Calculated properties

HSE run on wurtzite aluminum nitride (P6_3mc, no. 186), oxygen–zirconium defect pair (O_N–Zr_Al), charge -1, spin 1/2, about Cs symmetry, nucleus: Al with 4 N at 1.87 to 1.89 Å, 2.95 Å from the atom with the most spin, mean of 2 alike (remark: the isotropic part lacks core polarization) finished: principal ²⁷Al hyperfine coupling of smallest magnitude = 5.14 MHz, principal ²⁷Al hyperfine coupling of second-largest magnitude = 5.52 MHz, largest-magnitude principal component of A(²⁷Al) = 8.29 MHz
HSE run on α-Al2O3 (R-3c), Mo on Al's site, charge 0, spin 3/2, about C3 symmetry, nucleus: Al with 6 O at 1.82 to 1.99 Å, 3.27 Å from the atom with the most spin, mean of 3 alike (remark: the isotropic part lacks core polarization) finished: principal ²⁷Al hyperfine coupling of smallest magnitude = 4.50 MHz, principal ²⁷Al hyperfine coupling of second-largest magnitude = 4.71 MHz, largest-magnitude principal component of A(²⁷Al) = 6.62 MHz